Computed values

When an adlayer of Cp on Al-terminated θ-CuAl2(001) (cell cross-section 1.46 nm^2) is calculated with rev-vdW-DF2, the work function for an areal density of 2.7 adsorbates per nm² is 4.23 eV, the adsorbate Bader charge, averaged over the adlayer, at 2.7 adsorbates/nm² is -1.82 e, the work function for an areal density of 3.4 adsorbates per nm² is 4.20 eV, the adsorbate Bader charge, averaged over the adlayer, at 3.4 adsorbates/nm² is -1.16 e, the work function for an areal density of 4.1 adsorbates per nm² is 4.09 eV and the adsorbate Bader charge, averaged over the adlayer, at 4.1 adsorbates/nm² is -1.30 e.
We ran HSE06 ΔSCF on r2SCAN+rVV10 geometries on a Cl atom (bonded to Zr; accepting 2 H bonds from O) of intact adsorbed ZrCl4 on amorphous HfO2 with a surface OH density of 6.7 nm⁻² (θ = 0.84 nm⁻²) (remark: its lab check passed, but had no case like this; one small patch, and a learned potential made the glass; a bond of the surface opens) and found that its Cl 2p3/2 XPS peak position on a binding-energy scale zeroed at the adsorbate-free surface's vacuum level and calibrated with one measured line is 203.45 eV.